monoclinic ZnAs2, manganese-on-zinc substitution (Mn_Zn) (site 1 of 2), 1 in 8
functional: HISS
theoretical width of the largest electronic gap close to EF: 0.890 eV
theoretical energy of the lowest unoccupied state relative to the highest occupied state: 0.890 eV
M_tot per cell: 5 Bohr magnetons
max. atomic spin moment ms: 4.433 Bohr magnetons
experimental value: undoped ZnAs2 (P21/c): band gap = 0.9 eV (298 K)

Pt3Sn2SeS9 in Cm
functional: MACE-MPA-0+D3(BJ) (machine-learned potential)
bulk modulus K: 53 GPa

SrCuBi in P63/mmc, cadmium-on-copper substitution (Cd_Cu), 1 in 8
functional: r2SCAN meta-GGA
substitution energy: 0.51 eV

Mo2C in P-31m, Hf substituting for Mo, 1 in 18
functional: r2SCAN-L
remark: doubtful: it includes the strain energy of another functional's geometry
substitution energy: -1.38 eV

MgPbSnSe3 in P3m1
functional: r2SCAN meta-GGA
formation energy: -0.80 eV atom⁻¹

TiV in P4/nmm, (001) surface, 12.9 Å film
functional: r2SCAN+D3(BJ)
vacuum work function: 3.42 eV

MgPb3S3Se in Cm
functional: MACE-MPA-0 (machine-learned potential)
mean atomic volume: 25.8 Å^3/atom

SrPdSn3 in I4mm, barium-on-strontium substitution (Ba_Sr), 1 in 5
functional: HSE06 hybrid DFT
remark: doubtful: it includes the strain energy of another functional's geometry
substitution energy: -0.41 eV

MgZr2As2 in P4/mbm
functional: PET-OMAD-S (machine-learned potential)
second-order elastic constant C44: 90.03 GPa
ν_VRH: 0.230

In4Ga4PSb7 in Pm, silicon-on-gallium substitution (Si_Ga) (site 1 of 4), 1 in 8
functional: HSE06 hybrid DFT
theoretical energy of the lowest unoccupied state relative to the highest occupied state: 0.000 eV

K3NbSe2Te2 in Fmm2
functional: HSE06 hybrid DFT
conduction-band effective mass: 0.97 m0

Ti5Mo3C2N2 in C2, neutral titanium vacancy (V_Ti) (site 1 of 4), 36-atom cell, from the pure elements
functional: PET-OMAD-S (machine-learned potential)
energy of formation: 3.80 eV